DFT results

1. C20H17N3O3 (P1): r2SCAN+rVV10 occupation n_2p per C atom 2.8, carbon 2p band centre (filled states only, valence band top at zero) -4.67 eV, occupation n_1s per H atom 0.7, hydrogen 1s band centre (filled states only, valence band top at zero) -5.68 eV, occupation n_2p per O atom 4.5, oxygen 2p band centre (filled states only, valence band top at zero) -2.85 eV
2. Zr5CAs3 (P63/mcm): r2SCAN occupation n_4d per Zr atom 3.1, band center ε_4d − EF of occupied Zr states -2.84 eV, occupation n_2p per C atom 3.3, band center ε_2p − EF of occupied C states -3.34 eV, occupation n_4s per As atom 1.5, band center ε_4s − EF of occupied As states -12.13 eV
3. La5Ge4 (Pnma): r2SCAN occupation n_5d per La atom 2.0, band center ε_5d − EF of occupied La states -1.95 eV, occupation n_4f per La atom 0.2, band center ε_4f − EF of occupied La states -1.26 eV, occupation n_4s per Ge atom 1.4, band center ε_4s − EF of occupied Ge states -7.82 eV
4. Ca2C3 (Fdd2): r2SCAN occupation n_2p per C atom 3.6, carbon 2p band centre (filled states only, valence band top at zero) -3.76 eV